According to HSE06@PBE, PbBr2 in Pnma has a calculated smallest direct gap of 3.362 eV.
According to PBEsol, the lanthanum ruthenium silicide LaRu3Si2 in P6/mmm, no. 191 (under biaxial strain of -2.4% in the (0001) plane, other dimensions fixed) has a density of states within about 0.2 eV of the Fermi level of 0.887 states/eV per atom, an energy relative to the unstrained cell of 24.98 meV/atom and a mean in-plane stress, positive in tension of -10.66 GPa.
At the PBE level, VB2C2 in Pbam, no. 55 shows a lattice constant a of 5.211 Å, a lattice constant b of 10.04 Å and a lattice constant c of 3.021 Å.
According to AM05, Mg2TiSiO6 in Cm, no. 8 (remark: doubtful) has a hole mass (harmonic mean over directions) of 4.164 m_e.
At the PBEsol level, SnSiO4 in P2, no. 3 shows a density of 3.956 g/cm³, a mean distance to the nearest neighbour of 1.714 Å, a lattice constant a of 5.473 Å, a lattice constant b of 5.512 Å, a lattice constant c of 8.891 Å and a β of the conventional cell of 98.32 °.
At the PBE level, the zirconium ruthenium nitride ZrRuN2 in R-3m, no. 166 ((0001) biaxial strain, ε = -2%) shows a strain normal to the (0001) plane of 1.654 %.
At the r2SCAN+D3(BJ) level, HfSSe in R3m, no. 160 (ε_[1-100] = -2.4%, uniaxial) shows a calculated smallest direct gap of 1.312 eV.
According to PBEsol, intermetallic MoFeSn in P6_3/mmc, no. 194 ((0001) biaxial strain, ε = -2%) has a strain normal to the (0001) plane of 1.513 %.